Simulation summary

HSE06 on r2SCAN geometries run on amorphous In-Ga oxide (In:Ga = 3:1), Ga atom (with a share of the trapped electrons; neighbours O at 1.85, 1.87 and 1.97 Å; nearest metal Ga at 2.97 Å; 1.62 Å from the defect) at an O vacancy (charge 0; the missing O was bonded to 2 In and 1 Ga; nearest metals Ga at 1.6 Å, In at 2.0 Å, In at 2.2 Å, Ga at 3.0 Å and In at 3.5 Å) (remark: such values missed their lab check; a learned potential made the glass) finished: quadrupole coupling C_Q of ⁷¹Ga = 15.9 MHz, field-gradient asymmetry η = 0.47
r2SCAN-D4//ωB97X-D3(BJ) run on dissociative electron attachment to gas-phase GaOI yielding O⁻ and GaI (remark: not checked against measurements) finished: thermochemical threshold energy at 0 K = 1.93 eV
DD-PBE0 on HSE06 geometries run on diamond cubic Si, Mn_i–B_Si center, charge 0, spin 2, about Cs symmetry, nucleus: Mn with 1 B at 2.25 Å and 9 Si at 2.41 to 2.81 Å, part of the defect and with the most spin (remark: transition-metal guests' couplings missed their lab check; the orbital term is left out, and may be large) finished: isotropic ⁵⁵Mn hyperfine coupling a = -88.9 MHz, axial ⁵⁵Mn hyperfine coupling b (A∥ = a + 2b) = -12.6 MHz
scalar-relativistic r2SCAN run on an isolated pair of neutral Cl and I atoms, lowest electronic state found, positive if the I end is positive finished: dipole moment (0.6 Å apart) = -1.72 D, dipole moment (0.7 Å apart) = 0.34 D, dipole moment (0.8 Å apart) = 1.30 D, dipole moment (0.9 Å apart) = 0.10 D, dipole moment (1 Å apart) = -1.62 D, dipole moment (1.1 Å apart) = -2.05 D
HSE run on α-quartz SiO2 (space group P3221), Ga on Si's site, in its lowest form at each charge (remark: not checked against measurements) finished: transition level above valence band (+1/0) = 0.17 eV, pressure coefficient of the transition level's height above the valence band (+1/0) = 15 meV/GPa, pressure coefficient of the transition level's depth below the conduction band (+1/0) = 90 meV/GPa
rev-vdW-DF2//r2SCAN+rVV10 run on clean Ru(0001) surface, reaction Ru(tmm)(CO)3 → Ru(tmm)(CO)2* + CO* (Ru(tmm)(CO)3 = tricarbonyl(trimethylenemethane)ruthenium) at a full inhibitor layer of butylphosphonic acid (bound by BuPO3H2 → PC4H10O3* + ½ H2; 5.7 per nm²), less one molecule per cell,, supercell area of 1.57 nm² (remark: not checked against measurements; from a constrained structure, not a true saddle; the inhibitors move aside, over an unknown barrier; the reference layer relaxed to a lower form) finished: transition-state energy (relative to the separated reactants) = 3.30 eV, activation barrier (from the adsorbed state) = 3.66 eV, shift of the transition-state energy by the inhibitor (inhibited less uninhibited surface, each at its best site) = 6.64 eV
r2SCAN+rVV10//rev-vdW-DF2 run on the reaction cyclo[CH(SiI2)CHCHCHCH]* → cyclo[CH(SiI)CHCHCHCH]* + I* on Si-terminated TaSi2(10-12) (remark: the same calculation in rev-vdW-DF2 missed its lab check; the surface itself rearranges) finished: activation barrier from the adsorbed reactant = 0.15 eV
DD-PBE0 on HSE06 geometries run on zincblende Si0.5Ge0.5, H_i–V_Si center, an ordered alloy, charge 0, spin 1/2, about Cs symmetry, nucleus: Si with 4 Ge at 2.40 Å, 6.05 Å from the atom with the most spin finished: net spin on the atom (in its Voronoi cell) = 0.017 electrons
ωB97M-V//PBE0-D3(BJ) run on the gas-phase reaction SiH3(NHtBu) → SiH3 + NHtBu (remark: not checked against measurements) finished: bond dissociation enthalpy at 298 K = 407.6 kJ/mol, Gibbs energy of reaction at 298 K and 1 bar = 357 kJ/mol, Gibbs energy of reaction at 500 K and 1 bar = 321 kJ/mol, Gibbs energy of reaction at 700 K and 1 bar = 286 kJ/mol
r2SCAN+rVV10 run on wurtzite-type GaN with antimony substituted on 25% of the cation sites, zero stress, single Ga36Sb12N48 SQS, monodomain state (remark: not checked against measurements) finished: elastic constant C11 = 229 GPa, elastic constant C12 = 105 GPa, elastic constant C13 = 103 GPa, elastic constant C33 = 283 GPa, elastic constant C44 = 71 GPa
one-shot HSE06 on r2SCAN+rVV10 orbitals and geometries run on unsupported (001) nanosheet comprising 6 cationic layers of orthorhombic Pca21-HfO2, polar axis [001], positive face: F⁻ added, negative face: O → F, 1 each per 26 Å² (remark: not checked against measurements; rough, as the bare film leaves this phase) finished: energy change from the bare film (per pair of charges put on the faces, taking up HF and giving off H2O, negative if favorable) = -0.994 eV
LDA on r2SCAN geometries run on InAs (space group F-43m), slip by 1/2[1-10] on (111), in the shuffle set, under 3% tensile strain along the plane's normal, counting the work against that constant stress (remark: not checked against measurements) finished: unstable stacking fault energy (relaxed only along the normal) = 797 mJ/m²
PBEsol on r2SCAN geometries run on single W vacancy in amorphous W4N, average over sites (remark: not checked against measurements; a learned potential made the glass; sites were chosen for an easy hop of the host's atom) finished: formation energy (against bulk W) = 2.52 eV
r2SCAN ΔSCF on r2SCAN+rVV10 geometries run on bare W(110), surface W atom (bonded to 10 W, and to Cl of the adsorbate; level with the adsorbate-free surface's top heavy atom; one of 3 alike) beside the adsorbed product of the step MoO2Cl2 → MoO2Cl* + Cl*, coverage 0.88 per nm² (remark: its lab check passed, but had no case like this; the product may have lower forms) finished: core-level W 4f7/2 binding energy (from the Fermi level, calibrated to one measured line) = 31.22 eV, core-level W 4f7/2 binding-energy shift (relative to the substrate's own line) = -0.17 eV, initial-state part of the W 4f7/2 shift (relative to the substrate's own line) = 0.03 eV, final-state (screening) part of the W 4f7/2 shift (relative to the substrate's own line) = -0.20 eV
binary-encounter-Bethe (BEB) theory on Hartree-Fock orbitals with an ωB97M-V threshold run on gaseous ScCl2(OEt), name: dichloro(ethoxo)scandium (remark: not checked against measurements; Hartree-Fock's electronic state may differ from DFT's) finished: electron-impact ionization rate coefficient (Maxwellian electrons, kT = 2 eV) = 2.4e-16 m³/s, electron-impact ionization rate coefficient (Maxwellian electrons, kT = 3 eV) = 2.5e-15 m³/s, electron-impact ionization rate coefficient (Maxwellian electrons, kT = 5 eV) = 1.9e-14 m³/s, electron-impact ionization rate coefficient (Maxwellian electrons, kT = 10 eV) = 1e-13 m³/s
r2SCAN with semicore states run on a-GaZnO (Ga:Zn = 1:1), Zn atom (bonded to 4 O at 1.92 to 2.16 Å), defect-free quenched configuration #1 (remark: such values missed their lab check; a learned potential made the glass) finished: quadrupole coupling C_Q of ⁶⁷Zn = 26.4 MHz
r²SCAN run on non-crystalline In–Ga–Zn oxide with [In]:[Ga]:[Zn] = 4:1:1, O atom (bonded to 2 In and 1 Ga; 3.75 Å from the defect) at interstitial H (charge -1; as a hydroxyl; nearest metals In at 2.4 Å, Zn at 2.5 Å, In at 2.5 Å, In at 2.8 Å and In at 2.9 Å) (remark: such values missed their lab check; a learned potential made the glass; metals trap two of the electrons, and in HSE06 such forms are almost never as stable as charge +1; includes a lasting rearrangement of the glass) finished: quadrupole coupling C_Q of ¹⁷O = 5.31 MHz, field-gradient asymmetry η = 0.21
r2SCAN+rVV10 with PBEsol's Born charges and ε∞ run on Si-doped rutile TiO2 (1 Si replacing Ti in 8 formula units), single-domain C2/m phase at 0 K, (110) thin film with 0% in-plane biaxial strain, axes as in undistorted rutile, a ≤ b, strain held fixed (remark: this method missed its lab check; for one orientation of the dopants; undoped rutile TiO2 comes out much too soft) finished: lowest principal static permittivity = 77.9, middle principal static permittivity = 91.9, highest principal static permittivity = 119
r2SCAN-D4/SMD//B3LYP-D4 with 12 explicit outer waters run on the aqueous equilibrium [Ga(NH2OH)(H2O)5]³⁺ ⇌ [Ga(NH2OH)(OH)(H2O)4]²⁺ + H⁺, ligand, in any protonation state: hydroxylamine (remark: the same calculation in ωB97M-V/SMD missed its lab check; the method's mean absolute error on like measurements is 2.6 log units) finished: pKa at 25 °C = -0.6
GGA-PBEsol run on N on O's site in a stack of orthorhombic Hf0.5Zr0.5O2 between W(001) electrodes, 1.8 Å from the electrode's outer plane at interface 2, at a site bonded to 1 W + 2 Zr, 7.5×10¹³ per cm² (remark: one site in one model) finished: number of Bader electrons that the electrode gains from the defect = -0.19, Bader charge of the N atom = -1.46 e
RPBE ΔSCF on r2SCAN+rVV10 geometries run on clean Mo(110) surface, C atom (bonded to H, 2 C and Hf; C-C 1.41 to 1.42 Å, C-Hf 2.53 Å; one of 5 alike) of intact adsorbed HfCp2Me2, 0.89 nm⁻² coverage (remark: not checked against measurements; partly dissociated, with a bond stretched by over 18%; at best metastable, as a reacted form is lower) finished: core-level C 1s binding-energy shift (relative to C bonded to H, 2 C and Hf in gaseous HfCp2Me2, after adding the adsorbate-free surface's work function) = -0.69 eV
vdW-DF2 run on Hf(NEtMe)4 adsorbed on bare β-Mo2N(001), adsorbed as the whole molecule, 0.69 per square nanometre (remark: the surface is metastable, as it has a lower form) finished: shortest bond from adsorbate Hf to surface Mo = 3.09 Å
GGA-PBEsol run on La/Na co-substituted Sr3Ti2O7 (Ruddlesden-Popper phase, 1 La and 1 Na replacing Sr in 2 f.u.), lowest arrangement found, stress-free, space group P1, the ideal Ruddlesden-Popper cell's axes a ≤ b (remark: not checked against measurements) finished: lattice constant a = 3.862 Å, lattice constant b = 3.864 Å, lattice constant c = 20.298 Å, volume per formula unit = 151.45 Å³, mean bond angle at the anions that join octahedra = 167.5 degrees, largest deviation of a cell angle from 90° = 0.1 degrees
r2SCAN on r2SCAN+rVV10 geometries run on clean (110)-oriented RuAl surface, Cl atom (bonded to Al and 2 Ru of the surface) of reacted SiH3Cl (split into SiH (on Ru), 2 × H (on Ru) and Cl (on Al and Ru)), 1.00 nm⁻² coverage (remark: other products may be lower) finished: Bader charge of Cl (ground state) = -0.64 e, Bader charge of Cl (with the core hole, counting its charge) = -0.12 e, adsorbate's gain of Bader electrons with the core hole (which overstates the charge transfer) = 0.57
transition-state theory on HSE06-D3(BJ)//r2SCAN+rVV10 run on amorphous Si3N4 with 4.3 NH2 and 4.3 NH per nm², reaction Mo(CO)6 → MoC6O6(NH2)* (in which the surface's Si-N bond parts, with what it took from the surface in brackets) at a full inhibitor layer of butylamine (bound by BuNH2 → C4H11N*; 1.7 per nm²), 1.16 nm² cell, gas at 10 Pa (remark: not checked against measurements; its edge-sharing tetrahedra may be unusually reactive; one patch of a glass that a learned potential made; the product can fall back, so it assumes a further step that takes 1 s; the slab has a lower form; with estimated vibrations) finished: log10 of the net rate per site in s⁻¹, ignoring competing reactions (150 °C) = -7.5, log10 of the net rate per site in s⁻¹, ignoring competing reactions (250 °C) = -6.8, log10 of the net rate per site in s⁻¹, ignoring competing reactions (350 °C) = -7.5
ωB97M-V//ωB97X-D3(BJ) run on gaseous LuI, name: lutetium monoiodide finished: change in the cation's energy on relaxing from the neutral's geometry = 0.01 eV
DFT-LDA run on zinc-doped Hf0.5Zr0.5O2 in the polar Pca2_1 phase, Zn on 3.12% of cation sites with compensating V_O on 1.56% of O sites, (001) thin film under +2% epitaxial strain, equal biaxial, one Zr16Hf15ZnO63 SQS supercell, single-domain, Cartesian 1 along the longest lattice vector of the polar cell, 3 along +P with fluorite as the zero of polarization (remark: not checked against measurements) finished: piezoelectric constant d33,f of a clamped film (along its normal) = -5.67 pm/V
ωB97M-V without VV10//ωB97X-D3(BJ) run on gaseous TeCl, name: tellurium monochloride finished: dipole moment = 1.47 D
PBEsol ΔSCF on r2SCAN+rVV10 geometries run on clean (100)-oriented TiN surface, surface Ti atom (bonded to 5 N, and to Sn of the adsorbate; 0.1 Å below the adsorbate-free surface's top heavy atom) beside reacted Sn(NMe2)4 (split into C6H18N3Sn (on Ti) and C2H6N (on Ti)), 0.86 nm⁻² coverage (remark: its lab check passed, but had no case like this; other products may be lower) finished: core-level Ti 2p3/2 binding-energy shift (relative to the substrate's own line) = -0.07 eV
ωB97M-V//ωB97X-D3(BJ) run on the gas-phase dissociation SiH(NH2)2⁺ → Si(NH2)2 + H⁺ (remark: not checked against measurements) finished: dissociation energy at 0 K = 9.29 eV
r²SCAN run on Mo3Al (space group Pm-3n, #223), V_Mo finished: relaxation volume (216-site supercell) = -4.3 Å³, distance from the vacant site to the nearest Mo atom = 2.39 Å
LAK on r2SCAN geometries run on non-crystalline In–Ga–Zn oxide with [In]:[Ga]:[Zn] = 2:1:3, O atom (neighbours Ga at 1.86 Å (which has 4 O), In at 2.16 Å (5 O), In at 2.23 Å (6 O), In at 2.33 Å (6 O); 2.77 Å from the defect) at an O vacancy (charge +1; the missing O was bonded to 2 In, 1 Ga and 1 Zn; nearest metals Ga at 1.8 Å, In at 2.3 Å, In at 2.4 Å, Zn at 2.5 Å and Ga at 3.2 Å) (remark: not checked against measurements; a learned potential made the glass; it may ionize in a larger cell; this form is never the stable one in HSE06) finished: isotropic ¹⁷O hyperfine coupling = -54.3 MHz, principal ¹⁷O hyperfine value (smallest in size) = -47.0 MHz, principal ¹⁷O hyperfine value (middle in size) = -47.5 MHz, principal ¹⁷O hyperfine value (largest in size) = -68.4 MHz